Computed values

| Crystal | Space group | Case | Method | Remark | Result |
|---|---|---|---|---|---|
| CuAl2-type Ta₂Ni | - | ε_biax = +3% in the (001) plane | EAM (force field) | - | strain energy 23.40 meV per atom; avg. in-plane stress (+ = tension) 8.166 GPa |
| monoclinic Sr₄GeTeI₂ | P2/m | +3% [100] uniaxial strain, lateral dimensions fixed | rev-vdW-DF2 | - | strain energy 4.734 meV per atom; uniaxial stress (+ tensile, − compressive) 1.281 GPa |
| orthorhombic InPO₄ | Cmmm | shear strain of +3.6% between the [010] and [100] directions | r²SCAN | - | strain energy 1.833 meV per atom; tangential stress 1.706 GPa |
| Cd2Hg3S3Se2 | Imm2 | +2.4% biaxial strain in the (001) plane | Stillinger-Weber (force field) | - | strain energy 7.798 meV per atom; avg. in-plane stress (+ = tension) 1.942 GPa |
| Ga3AlPAs3 | Amm2 | +1.5% biaxial strain in the (001) plane | PET-OMAD-S+D3(BJ) (machine-learned potential) | - | strain energy 3.030 meV per atom; avg. in-plane stress (+ = tension) 1.488 GPa |
| tetragonal Rh₅Ni | P4/mmm | uniaxial strain ε = +1% along [001] | MACE-MPA-0 (machine-learned potential) | - | strain energy 1.000 meV per atom; uniaxial stress (+ tensile, − compressive) 2.360 GPa |
| Fr5CuO2Po | P4/mmm | +0.5% uniaxial strain along [110] | GGA-PBEsol | - | strain energy 0.049 meV per atom; uniaxial stress (+ tensile, − compressive) 0.084 GPa |
| tetragonal ZnGeP₂ | P4̄m2 | ε_biax = +1% in the (001) plane | r²SCAN | - | strain energy 1.722 meV per atom; avg. in-plane stress (+ = tension) 1.421 GPa |
| trigonal Sc₂CH₂ | P3̄m1 | ε_biax = +0.5% in the (0001) plane | PET-OMat-S (machine-learned potential) | - | strain energy 0.412 meV per atom; avg. in-plane stress (+ = tension) 1.223 GPa |
| rhombohedral ZnSe | R3m | ε_biax = -2% in the (0001) plane | GGA-PBEsol | - | strain energy 7.590 meV per atom; avg. in-plane stress (+ = tension) -2.785 GPa |
| tetragonal HgZnSn₂Sb₄ | I4̄ | shear strain of +3% between the [110] and [001] directions | r²SCAN | - | strain energy 2.723 meV per atom; tangential stress 0.897 GPa |
| monoclinic ordered InSe₀.₂₅S₀.₇₅ | Cm | ε_biax = -1% in the (100) plane | LDA | - | strain energy 1.546 meV per atom; avg. in-plane stress (+ = tension) -0.966 GPa |
| MgLi2SiTe4 | I-42m | +2% uniaxial strain along [100] | r²SCAN | - | strain energy 0.892 meV per atom; uniaxial stress (+ tensile, − compressive) 0.483 GPa |
| Rb2OsO2F4 | C2/m | +1.5% shear strain between [010] and [100] | SevenNet-l3i5 (machine-learned potential) | - | strain energy 0.134 meV per atom; tangential stress 0.163 GPa |
| β-V2O5 | P21/m | +1.2% uniaxial strain along [100] | PET-MAD-S 1.6+D3(BJ) (machine-learned potential) | - | strain energy 0.619 meV per atom; uniaxial stress (+ tensile, − compressive) 1.399 GPa |
| tetragonal ordered Ga₀.₂Al₀.₈P | I4̄ | ε_biax = +0.8% in the (001) plane | GFN1-xTB (tight binding) | - | strain energy 0.797 meV per atom; avg. in-plane stress (+ = tension) 0.738 GPa |
| Be4Se3O | P-43m | +2% uniaxial strain along [110], other dimensions held | r²SCAN | - | strain energy 3.380 meV per atom; uniaxial stress (+ tensile, − compressive) 3.738 GPa |
| trigonal ordered MgS₀.₅Te₀.₅ | P3m1 | -3% [0001] uniaxial strain, lateral dimensions fixed | LDA | - | strain energy 5.392 meV per atom; uniaxial stress (+ tensile, − compressive) -2.095 GPa |
| tetragonal Mg₂NbPd₃ | P4/mmm | +2% (100) biaxial strain, out-of-plane dimension fixed | GGA-PBEsol | doubtful | strain energy 11.38 meV per atom |
| monoclinic Zn₂CdHgS₃Se | Pm | ε_biax = +1.2% in the (001) plane | PET-OMAD-S (machine-learned potential) | - | strain energy 1.976 meV per atom; avg. in-plane stress (+ = tension) 1.154 GPa |
| orthorhombic MgHgBeS₃ | Imm2 | ε_biax = -4.5% in the (001) plane | LDA | - | strain energy 20.92 meV per atom; avg. in-plane stress (+ = tension) -3.922 GPa |
| tetragonal BSi₂As | I4̄2d | +1.5% (001) biaxial strain, out-of-plane dimension fixed | r2SCAN+D3(BJ) | - | strain energy 6.128 meV per atom; avg. in-plane stress (+ = tension) 3.960 GPa |
| tetragonal Sr₂CaGaN₃ | P4/mmm | shear strain of +5.4% between the [110] and [001] directions | SOGGA | - | strain energy 5.337 meV per atom; tangential stress 1.781 GPa |
| orthorhombic LaLuO₃ | Pnma | +2% (001) biaxial strain, out-of-plane dimension fixed | PET-MAD-S 1.6 (machine-learned potential) | - | strain energy 10.50 meV per atom; avg. in-plane stress (+ = tension) 5.572 GPa |
| tetragonal AgCuIn₂Se₄ | I4̄ | shear strain of +1.5% between the [001] and [100] directions | GGA-PBEsol | - | strain energy 0.437 meV per atom; tangential stress 0.370 GPa |
| orthorhombic GeS | Pnma | shear strain of +1.5% between the [010] and [100] directions | optB88-vdW | - | strain energy 0.260 meV per atom; tangential stress 0.252 GPa |
| trigonal CsRb₂At₃ | P3̄m1 | ε_biax = +0.5% in the (0001) plane | GGA-PBEsol | - | strain energy 0.067 meV per atom; avg. in-plane stress (+ = tension) 0.047 GPa |
| Ga4Al4TeSe7 | P3m1 | +2% uniaxial strain along [11-20], other dimensions held | r2SCAN+D3(BJ) | - | strain energy 3.020 meV per atom; uniaxial stress (+ tensile, − compressive) 1.865 GPa |
| pyrite-type GeN2 | Pa-3 | +1.5% biaxial strain in the (001) plane | r2SCAN+D3(BJ) | - | strain energy 7.210 meV per atom; avg. in-plane stress (+ = tension) 8.765 GPa |
| rock-salt PbSe | Fm3̄m | shear strain of +1.8% between the [001] and [110] directions | PET-OMat-S (machine-learned potential) | - | strain energy 0.387 meV per atom; tangential stress 0.230 GPa |
| wurtzite ZnTe | P63mc | -0.75% uniaxial strain along [11-20] | GGA-PBEsol | - | strain energy 0.357 meV per atom; uniaxial stress (+ tensile, − compressive) -0.496 GPa |
| monoclinic Cu₂InGaSe₂Te₂ | C2 | ε_biax = +1.5% in the (001) plane | r2SCAN+rVV10 | - | strain energy 3.866 meV per atom; avg. in-plane stress (+ = tension) 1.599 GPa |